First-principles data

Zn2BVAs4 (No. 82), (100) face, 5.3 Å film; PW91; E_vac − E_CBM: 4.5 eV
SnSiO4, (100) film, about 9 Å thick (on the ordered crystal's own axes), with Se for the outermost O; PBE; E_vac − E_CBM: 4.7 eV
MgZn4SSe4 (No. 160), (11-20) face, 8.1 Å film; BLYP; E_vac − E_CBM: 3.3 eV
Sn2SSe (Pmn21), (100) surface, 4.1 Å film; PBEsol; E_vac − E_CBM: 4.1 eV
ScSbSe2Te (No. 160), 2D sheet, 1 layer; r2SCAN (remark: doubtful); E_vac − E_CBM: 5.1 eV
monoclinic gallium(III) selenide, (010) face, 11.7 Å film; PBE; E_vac − E_CBM: 3.9 eV
rock-salt magnesium selenide (No. 225), (001) face, 8.2 Å film; SCAN; E_vac − E_CBM: 3.2 eV
low cristobalite (silica), (001) face, 15.5 Å film; HSE06@PBE; E_vac − E_CBM: 3.5 eV [measured: SiO2 (amorphous): electron affinity = 0.9 eV (298 K)]
In2Te5 (Cmc21), sheet, 2 layers; HSE06@PBE; E_vac − E_CBM: 3.9 eV
Bi2Sb2SeTe2S3, Si_Sb center (3-fold site) in a sheet, 25% Si; r2SCAN; E_vac − E_CBM: 4.8 eV
tetragonal scheelite bismuth vanadate (No. 88), (001) face, 5.8 Å film; LDA; E_vac − E_CBM: 5.0 eV
Li2SnN2 (No. 164), (10-11) face, 7.5 Å film; PBEsol; E_vac − E_CBM: 2.1 eV
tantalum pentoxide (Ta2O5) (No. 59), (100) face, 5.8 Å film; HSE06@PBE; E_vac − E_CBM: 3.1 eV [measured: Ta2O5 (phase not stated): electron affinity = 3.3 eV]
MgO (Fm-3m), (110) surface, 7.5 Å film; r²SCAN+D4; E_vac − E_CBM: 2.2 eV [measured: MgO (Fm-3m): electron affinity = 1 eV]
ferroelectric orthorhombic hafnium oxide, (100) face, 7.8 Å film; PBEsol; E_vac − E_CBM: 3.1 eV [measured: HfO2 (phase not stated): electron affinity = 2.5 eV]
Rb4HCl3 (P4/mmm), (110) surface, 9.7 Å film; PBE0@PBE; E_vac − E_CBM: 0.5 eV
gallium selenide (GaSe), As_Se center in a sheet, 1 in 18; HSE06@PBE; E_vac − E_CBM: 5.2 eV
Pb2SnSeTe2 (No. 44), (100) face, 4.4 Å film; r2SCAN; E_vac − E_CBM: 3.5 eV
In3GaSe4, 2D sheet; PBE+D3(BJ) (remark: doubtful); E_vac − E_CBM: 4.5 eV
CuPt-ordered InGaP2 (R3m), (11-20) surface, 6.1 Å film; PBE; E_vac − E_CBM: 4.7 eV
Ga2AlP3 (No. 44), (100) face, 3.9 Å film; PBE; E_vac − E_CBM: 3.6 eV
Ge3Si (P63mc), (10-10) surface, 10.2 Å film, hydrogen-capped; WC; E_vac − E_CBM: 3.5 eV
GaAl2As2P (No. 8), (010) face, 4.0 Å film; AM05; E_vac − E_CBM: 3.6 eV
PbGeAs2 (No. 8), 2D sheet, 1 layer; LDA (remark: doubtful); E_vac − E_CBM: 4.4 eV